## ThHfN$_2$ (R-3m, No. 166)
r²SCAN, from the Fermi surface results
⟨ħω_p⟩: 4.75 eV

## AuAlO$_2$ (R-3m, No. 166)
r2SCAN results
density: 9.55 g/cm³
decomposition energy ΔE$_d$ (compound minus competing phases): 15 meV/atom
cohesive energy (E$_{coh}$): 5.26 eV atom⁻¹

## GaAlN2 (P3m1)
r2SCAN results
lattice thermal conductivity along the a axis at 300 K from the Boltzmann transport equation with r2SCAN: 213.36 W/m·K
b-axis lattice thermal conductivity at 300 K from the Boltzmann transport equation with r2SCAN: 213.36 W/m·K
phonon thermal conductivity along the c axis at 300 K from r2SCAN Boltzmann transport calculations: 133.16 W/m·K
thermal-conductivity-weighted median phonon mean free path at 300 K from r2SCAN BTE calculations: 529.3 nm
mean κ$_{lat}$ at 300 K with no phonon–isotope scattering (r2SCAN phonon BTE): 200.08 W/m·K
proportion of heat-carrying phonon scattering due to four-phonon interactions in an r2SCAN BTE calculation at 300 K: 3.0 %

## Pr$_3$SnTe$_2$ (C2/c, No. 15)
Meep, on r²SCAN+rVV10 results
248 nm extinction ratio as a wire-grid polarizer: 30.9 dB
wire-grid polarizer transmittance at 248 nm: 44 %

## HgZn$_2$Te$_3$ (Cc, No. 9)
HSE06 results
computed band gap E$_g$: 1.36 eV

## Zr$_5$Co$_4$Ni (P4/mmm, No. 123)
r2SCAN results
maximum on-site magnetic moment: 1.54 Bohr magnetons
μ$_{0M}$: 0.00 T
absolute value of the spin polarization at E$_F$: 0.00 %
energy gain of the FM state over the most stable alternative spin configuration: -7 meV per magnetic atom

## CuGaTeS(102) slab (I2$_1$2$_1$2$_1$, No. 24)
r²SCAN+rVV10 results
surface energy per unit area: 0.53 J m-2

## AsPO$_5$ (P2$_1$2$_1$2$_1$, No. 19)
a photodiode's simulation (drift-diffusion, with HSE06's gap and AMSET on r²SCAN's bands) results
photodiode f$_{3dB}$: 0.63 GHz
bandwidth-efficiency product (BEP): 0.43 GHz
saturation current density J$_{sat}$: 169.6 A/cm²
QE at 248 nm: 68 %

## NbIBr3 (Immm)
r²SCAN+rVV10 results
cell volume per atom: 31.1 Å³ per atom

## La2Ni2O5 (C2/c)
r²SCAN+U results
thermal-conductivity-weighted median phonon mean free path Λ$_{50}$ at 300 K (Boltzmann transport, r2SCAN with Hubbard U): 20.0 nm
four-phonon scattering fraction for heat-carrying modes at 300 K from the Boltzmann transport equation with r2SCAN+U: 9.6 %
ratio of polycrystalline (50 nm grains) to single-crystal lattice thermal conductivity at 300 K in r2SCAN+U: 70.4 %

## HgCd$_2$(110) slab (I4/mmm, No. 139)
r2SCAN results
surface energy per unit area: 0.34 J m-2

## ZnSb$_2$O$_4$ (P4$_2$/mbc, No. 135), temperature: 900, carriers: holes, doping: 19
r2SCAN results
AMSET-calculated p-type mobility at 900 K along the axis with the second-highest mobility: 1 cm2/V·s
fraction of hole scattering due to polar phonons in the pure crystal at 900 K: 97 %
Fröhlich scattering rate for holes in the pristine material at 900 K: 830.5 per ps
μ$_h$ (p = 10¹⁹ cm⁻³, 900 K, AMSET): 1 cm2/V·s
hole conductivity σ$_p$ from AMSET (10¹⁹ holes/cm³, 900 K): 1 S/cm
peak thermoelectric power factor (PF) for holes along the most favorable axis calculated with AMSET at 900 K: 6.1 μW/(cm K²)

## Ga$_2$SbP (I-42d, No. 122)
strained cells' stresses (r²SCAN) results
longitudinal elastic modulus (AMSET input): 128 GPa

## Ga$_2$Te$_2$S (Cc, No. 9)
r²SCAN+rVV10 results
cell volume per atom: 28.4 Å³ per atom

## SrCa$_2$O$_3$ (P-3m1, No. 164)
Boltzmann equation in r²SCAN results
wave-like tunneling fraction of the lattice thermal conductivity at 300 K from the Boltzmann transport equation with r2SCAN: 2.78 %
lattice thermal conductivity anisotropy ratio κ$_{max}$/κ$_{min}$ at 300 K (BTE, r2SCAN): 1.15
lowest directional κ$_L$ at 300 K (r2SCAN): 8.26 W/m·K
mean ratio of phonon line width to phonon frequency at 300 K (DFT-BTE, r2SCAN): 2.13 %
r2SCAN BTE lattice thermal conductivity at 300 K, averaged over x, y and z: 9.09 W/m·K

## Ba$_3$VO$_6$ (Cmc2$_1$, No. 36)
r2SCAN results
computed Kane energy parameter of the lowest vertical band-to-band transition: 0.00 eV